Computed values

We ran transition-state theory on rev-vdW-DF2//r2SCAN+rVV10 (no better than guessing on published processes) on the initial uptake of MoCl5 after the inhibitor trimethoxy(phenyl)silane (100 Pa; a full layer wherever it stays) on bare TiN(100) versus amorphous SiO2 with 4.1 OH per nm² (precursor at 10 Pa) (remark: this method missed its lab check on sticking probabilities; first steps on ideal surfaces, not a film's selectivity; one patch of a glass that a learned potential made; the slab has a lower form; this approach missed its lab check on selectivity) and found that its base-10 logarithm of the TiN(100)-to-SiO2 uptake rate ratio at 250 °C is 2.0, its base-10 logarithm of the TiN(100)-to-SiO2 uptake rate ratio at 400 °C is 2.5 and its base-10 logarithm of the TiN(100)-to-SiO2 uptake rate ratio at 550 °C is 2.8.
When an interstitial O2 molecule in amorphous InGaZnO4 (cooled at 3 K/ps) (at a site beside a void where it rests at charge 0 as a triplet O2 molecule, with O bonded to no metal, and O bonded to no metal) is calculated with DFT-HSE06 (remark: a learned potential made the glass; not checked against measurements, and a related check on crystals missed; one site in one model), the (0/-2) charge transition level below the CBM is 0.57 eV, the (0/-1) charge transition level below the CBM is 0.40 eV and the (-1/-2) charge transition level below the CBM is 0.75 eV.
When Rh(cod)Cp adsorbed on Rh(211) (cod: 1,5-cyclooctadiene) is calculated with optB88-vdW//rev-vdW-DF2 (remark: the same calculation in rev-vdW-DF2 missed its lab check), the formation energy (against Rh(cod)Cp(g)) is -3.07 eV and the E_form (ref. Rh(s), CH4(g), H2(g)) is 10.86 eV.
We ran rev-vdW-DF2//r2SCAN+rVV10 on the etch step (*O)3Si(CH3) + HF(g) → (*O)3SiF + CH4(g) (HF replacing CH3) on amorphous SiO2 slab with 4.1 Si-bound CH3 groups per nm² of surface (reaction site: Si, initial bonds to O: 1.61, 1.64 and 1.66 Å, to C: 1.84 Å, bond broken: 1.84 Å, cell area: 1.45 nm²) (remark: r2SCAN+rVV10 missed its lab check on barriers; may include the release of crowding strain; one patch of a glass that a learned potential made; one site of one small amorphous model) and found that its reaction barrier measured from the adsorbed initial state is 1.96 eV, its E_TS (relative to separated reactants) is 1.54 eV and its activation energy of the reverse reaction starting from the adsorbed products is 3.20 eV.
When CH3C(O)2CHC(C)O* → CH3C(O)2CC(C)O* + H* on Mo(110) is calculated with harmonic transition-state theory on r2SCAN+rVV10//rev-vdW-DF2 (remark: the same calculation in rev-vdW-DF2 missed its lab check on barriers), the log10 of the forward rate constant in s⁻¹ at 200 °C is 0.4, the log10 of the forward rate constant in s⁻¹ at 300 °C is 2.6, the log10 of the forward rate constant in s⁻¹ at 400 °C is 4.2 and the log10 k_b (s⁻¹ per site, unit coverages) at 300 °C is 3.2.
When a single Ir adatom at an A-type step on Ir(111) with Ru in every other edge site is calculated with DFT-PBEsol (remark: the same calculation in r2SCAN+rVV10 missed its lab check on barriers; the added element's arrangement is assumed), the diffusion barrier for hops on the terrace above the step is 0.546 eV, the hop barrier for an adatom attached at the step's foot, moving along the step is 1.294 eV, the barrier for adatom descent by rolling over the step edge, from the upper-edge site is 0.542 eV, the additional step-edge barrier for hopping down, taken as descent saddle energy minus terrace saddle energy is -0.325 eV, the E_ex for descent of the step (from the upper edge) is 0.335 eV and the Ehrlich–Schwoebel barrier for exchange (step-descent saddle energy minus terrace saddle energy) is -0.532 eV.
When the O atom (of those within 4 Å) whose 1s level changes most at an O vacancy (charge +2) in amorphous multicomponent oxide with In, Ga and Zn cations in a mole ratio of 4:2:3 is calculated with r2SCAN ΔSCF (remark: not checked against measurements; a learned potential made the glass; some sites aren't minima in HSE06; some sites include a lasting rearrangement of the glass), the intersite spread in the chemical shift of the O 1s photoelectron binding energy (1σ, 21 sites) is 0.57 eV.
We ran DFT-r2SCAN on Mn at the Ir(111)/TiN(111) coincidence interface with Ti-terminated TiN (one solute atom per 1.02 nm², with TiN strained 0.8% and 0.8% to fit a 16:13 surface-cell match at 13.9° rotation) (remark: not checked against measurements; an idealized interface, with no sites tried inside the TiN) and found that its impurity segregation energy from substitutional solution in bulk iridium, energetically most favourable site (negative if bound) is -0.04 eV.
When gaseous MoO2Cl(OH) (name: chloro(hydroxo)dioxomolybdenum) is calculated with ωB97M-V//ωB97X-D3(BJ) (remark: not checked against measurements), the vertical ionization energy is 11.77 eV, the adiabatic ionization energy is 11.26 eV, the vertical EA is 1.23 eV, the adiabatic electron affinity is 2.23 eV and the anion VDE is 3.10 eV.
We ran RPBE//rev-vdW-DF2 on the RuF2_ads → RuF_ads + F_ads step on the Ru/Si-terminated surface of CsCl-type RuSi(110) (remark: this method puts whole depositions too far uphill) and found that its surface reaction energy ΔE, each adsorbate in its own cell is -1.04 eV.
When the gas-phase dissociative ionization e⁻ + AsH2(vinyl) → AsH(vinyl) + H⁺ + 2 e⁻ is calculated with ωB97M-V//ωB97X-D3(BJ) (remark: not checked against measurements), the E_th (thermochemical, 0 K) is 16.39 eV.
When Mg on Al's site next to interstitial H in alpha-Al2O3 (space group R-3c) (charge +2, spin 1, about C1 symmetry, nucleus: O with 4 Al at 1.88 to 2.03 Å, 4.47 Å from the atom with the most spin) is calculated with DD-PBE0 on HSE06 geometries, the ¹⁷O isotropic hyperfine coupling constant is -12.5 MHz, the b(¹⁷O) in A∥ = a + 2b is -11.8 MHz, the ¹⁷O quadrupolar coupling constant C_Q is -0.93 MHz and the Voronoi atomic spin population ρ is 0.133 electrons.